DFT results

Q: What does r2SCAN give for marcasite-type P₂Ru (Pnnm)?
A: The bulk modulus is 200 GPa.

Q: What does r2SCAN give for GeO (P2₁2₁2₁)?
A: The density is 4.74 g/cm³, the energy above competing phases is 186 meV/atom and the cohesive energy is 4.51 eV/atom.